Calculated properties

Formula, Space group, Method, Result
HfCoAl4, "Pmma, orthorhombic", DFT-r2SCAN, principal EFG component Vzz at the Hf site 15.3 ×10²¹ V/m²; hafnium electric field gradient (EFG) asymmetry parameter 0.71; unsigned quadrupole coupling constant (QCC) of Hf 1248 MHz; highest nuclear quadrupole resonance frequency of hafnium 253 MHz; principal EFG component Vzz at the Co site -2.70 ×10²¹ V/m²; cobalt electric field gradient (EFG) asymmetry parameter 0.16
trigonal SrGe2, -, DFT-r2SCAN, maximum ρλ over the transport axes 243 ×10⁻¹⁶ Ω m²
Sr2Pt4AgAs3, "P-4m2, tetragonal", DFT-r2SCAN, "CIELAB lightness 75; CIELAB a* (+ red, − green) -5; b* 7; C* value in CIELAB color space 9"
V3Fe5, Cmmm, DFT-r2SCAN, average Bader charge of V 0.82 e; average Bader charge of Fe -0.49 e